Calculations on antipolar orthorhombic Pbca Hf0.5Zr0.5O2 with a scandium cation fraction of 12.5% and a compensating oxygen-vacancy concentration of 3.12% of O sites (-2% biaxial strain relative to the polar phase's (001) plane, lowest-energy orientation for this phase, one Hf14Zr14Sc4O62 SQS cell) with HSE06 on r2SCAN+rVV10 geometries (remark: not checked against measurements; the polar phase is strongly distorted) yield a shift of the highest occupied level from its position in the polar Pca2_1 film, using anion alignment of -0.21 eV and a conduction band edge relative to that of the polar Pca21 film, with levels aligned at the anions of -0.23 eV.

With HSE06 on r2SCAN+rVV10 geometries, we obtain for ZrO2:(Al,Ta) in the polar Pca2₁ phase, on 6.25% and 6.25% of cation sites respectively (0% biaxial strain relative to the polar phase's (001) plane, lowest-energy orientation for this phase, one Zr28Al2Ta2O64 SQS cell) (remark: not checked against measurements) a shift of the highest occupied level from its position in the polar Pca2_1 film, using anion alignment of 0.00 eV and a conduction band edge relative to that of the polar Pca21 film, with levels aligned at the anions of 0.00 eV.

Calculations on the tetragonal (P42/nmc) phase of HfO2 doped with La on 12.5% of cation sites, with 3.12% of the O sites vacant for charge compensation (-2% biaxial strain relative to the polar phase's (001) plane, lowest-energy orientation for this phase, one Hf28La4O62 SQS cell) with HSE06 on r2SCAN+rVV10 geometries (remark: not checked against measurements; the polar phase is strongly distorted; the tetragonal cell is distorted, and is tetragonal only on average) yield a shift of the highest occupied level from its position in the polar Pca2_1 film, using anion alignment of -0.13 eV and a conduction band edge relative to that of the polar Pca21 film, with levels aligned at the anions of -0.06 eV.

With HSE06 on r2SCAN+rVV10 geometries, we obtain for the tetragonal (P42/nmc) phase of Hf0.5Zr0.5O2 doped with Lu on 6.25% of cation sites, with 1.56% of the O sites vacant for charge compensation (0% biaxial strain relative to the polar phase's (111) plane, lowest-energy orientation for this phase, one Hf15Zr15Lu2O63 SQS cell) (remark: not checked against measurements) a shift of the highest occupied level from its position in the polar Pca2_1 film, using anion alignment of -0.08 eV and a conduction band edge relative to that of the polar Pca21 film, with levels aligned at the anions of 0.73 eV.

Calculations on tetragonal (P42/nmc) HfO2 with Al on 6.25% of the cation sites and Nb on 6.25% of the cation sites (clamped to the polar phase's (001) plane at 0% biaxial strain, in its own lowest orientation, one quasi-random Hf28Al2Nb2O64 cell) with HSE06 on r2SCAN+rVV10 geometries (remark: not checked against measurements; the tetragonal cell is distorted, and is tetragonal only on average) yield a shift of the highest occupied level from its position in the polar Pca2_1 film, using anion alignment of -0.17 eV and a conduction band edge relative to that of the polar Pca21 film, with levels aligned at the anions of -0.11 eV.

Calculations on monoclinic (P21/c) HfO2 with Ca on 6.25% of the cation sites and compensating vacancies on 3.12% of the O sites (clamped to the polar phase's (111) plane at +2% biaxial strain, in its own lowest orientation, one quasi-random Hf30Ca2O62 cell) with HSE06 on r2SCAN+rVV10 geometries (remark: not checked against measurements) yield a shift of the highest occupied level from its position in the polar Pca2_1 film, using anion alignment of -0.11 eV and a conduction band edge relative to that of the polar Pca21 film, with levels aligned at the anions of -0.22 eV.

With HSE06 on r2SCAN+rVV10 geometries, we obtain for tetragonal P42/nmc ZrO2 (epitaxial constraint: polar phase (101), biaxial strain -1%, orientation chosen by lowest energy for this phase) (remark: not checked against measurements) a shift of the highest occupied level from its position in the polar Pca2_1 film, using anion alignment of -0.16 eV and a conduction band edge relative to that of the polar Pca21 film, with levels aligned at the anions of 0.06 eV.

With HSE06 on r2SCAN+rVV10 geometries, we obtain for yttrium-doped Hf0.5Zr0.5O2 in the polar Pca2_1 phase, Y on 12.5% of cation sites with compensating V_O on 3.12% of O sites (-2% biaxial strain relative to the polar phase's (001) plane, lowest-energy orientation for this phase, one Hf14Zr14Y4O62 SQS cell) (remark: not checked against measurements) a shift of the highest occupied level from its position in the polar Pca2_1 film, using anion alignment of -0.09 eV and a conduction band edge relative to that of the polar Pca21 film, with levels aligned at the anions of -0.16 eV.

With HSE06 on r2SCAN+rVV10 geometries, we obtain for the tetragonal (P42/nmc) phase of ZrO2 doped with Ca on 6.25% of cation sites, with 3.12% of the O sites vacant for charge compensation (+2% biaxial strain relative to the polar phase's (001) plane, lowest-energy orientation for this phase, one Zr30Ca2O62 SQS cell) (remark: not checked against measurements; the polar phase is strongly distorted; the tetragonal cell is distorted, and is tetragonal only on average) a shift of the highest occupied level from its position in the polar Pca2_1 film, using anion alignment of -0.05 eV and a conduction band edge relative to that of the polar Pca21 film, with levels aligned at the anions of 0.04 eV.

Calculations on lanthanum-doped Hf0.5Zr0.5O2 in the polar Pca2_1 phase, La on 12.5% of cation sites with compensating V_O on 3.12% of O sites (0% biaxial strain relative to the polar phase's (111) plane, lowest-energy orientation for this phase, one Hf14Zr14La4O62 SQS cell) with HSE06 on r2SCAN+rVV10 geometries (remark: not checked against measurements) yield a shift of the highest occupied level from its position in the polar Pca2_1 film, using anion alignment of 0.00 eV and a conduction band edge relative to that of the polar Pca21 film, with levels aligned at the anions of 0.00 eV.

Calculations on P21/c HfO2 with 6.25% of the cations replaced by Y and 6.25% by Nb (0% biaxial strain relative to the polar phase's (001) plane, lowest-energy orientation for this phase, one Hf28Y2Nb2O64 SQS cell) with HSE06 on r2SCAN+rVV10 geometries (remark: not checked against measurements) yield a shift of the highest occupied level from its position in the polar Pca2_1 film, using anion alignment of -0.05 eV and a conduction band edge relative to that of the polar Pca21 film, with levels aligned at the anions of -0.06 eV.